Calculated properties

crystal, space group, method, result
Ba2ScNbS6, R-3m, DFT (r2SCAN), m_n* parallel to the (001) plane 0.31 m_e; electron m* (∥ c) 0.27 m_e
ordered Hg0.5Zn0.5S, Pnma, r2SCAN+rVV10, effective electron mass in the a direction 0.17 m_e; electron effective mass m_e* along the b direction 0.17 m_e; electron m* (∥ c) 0.29 m_e
C16H28N2O5S, P1, r2SCAN+rVV10, electron effective mass at 3° from [1−1−1] 2.8 m_e; electron effective mass at 27° from [111] 8.9 m_e; electron effective mass at 8° from [01−1] 26 m_e
C18H16CoN14O2, P-1, r2SCAN+rVV10, electron effective mass at 29° from [1−11] 37 m_e
KAgZrF6, P312, DFT (r2SCAN), m_n* parallel to the (001) plane 0.71 m_e; electron m* (∥ c) 0.87 m_e
CdPdF6, R-3, DFT (r2SCAN), m_n* parallel to the (001) plane 5.0 m_e; electron m* (∥ c) 2.5 m_e
Sr2Ag(AsO4)2, C2/m, DFT (r2SCAN), electron effective mass m_e* along the b direction 1.8 m_e; effective electron mass in the a direction 3.5 m_e
Ag3InGa8Se14, Cm, r2SCAN+rVV10, effective electron mass at 13° to the ab-plane normal 0.47 m_e; electron effective mass m_e* along the b direction 0.56 m_e; electron mass 13° off the a-axis 0.80 m_e